Relaxed structures from a DFT study of a free-standing 1.07 nm diameter [110] nanowire of AuAl2 (Fm-3m); 21 atoms per repeat

They can include metastable forms, forms that only their symmetry keeps from distorting, and reference structures, such as a clean host or a free molecule. Many lattices were held, and may come from another functional.

A wire (14 Al and 7 Au atoms), relaxed in PBEsol:
21
Lattice="4.2457 0 0 0 20.9 0 0 -10.45 18.0999" pbc="T F F"
Al 2.123 6.142 4.764
Au 2.123 3.644 5.392
Au 0 7.323 5.448
Al 0 4.76 6.108
Al 2.123 8.58 6.232
Al 2.123 1.321 6.289
Al 0 7.307 7.937
Al 2.123 3.686 7.962
Au 2.123 1.249 8.779
Au 0 4.834 8.774
Au 2.123 8.571 8.775
Al 0 2.297 9.592
Al 2.123 6.103 9.671
Al 0 9.225 10.003
Al 2.123 1.49 11.344
Al 0 4.87 11.384
Al 2.123 8.568 11.414
Au 0 2.529 12.229
Au 2.123 6.082 12.297
Al 0 7.457 12.504
Al 2.123 3.687 13.153

A wire (14 Al and 7 Au atoms), relaxed in r2SCAN:
21
Lattice="4.2457 0 0 0 20.9 0 0 -10.45 18.0999" pbc="T F F"
Al 2.123 6.156 4.796
Au 2.123 3.635 5.389
Au 0 7.33 5.468
Al 0 4.764 6.083
Al 2.123 8.568 6.248
Al 2.123 1.316 6.281
Al 2.123 3.68 7.957
Al 0 7.318 7.953
Au 2.123 1.243 8.765
Au 0 4.824 8.766
Au 2.123 8.563 8.798
Al 0 2.272 9.598
Al 2.123 6.074 9.65
Al 0 9.237 10.013
Al 2.123 1.519 11.34
Al 0 4.883 11.388
Al 2.122 8.553 11.408
Au 0 2.543 12.223
Au 2.123 6.094 12.281
Al 0 7.464 12.514
Al 2.123 3.689 13.132
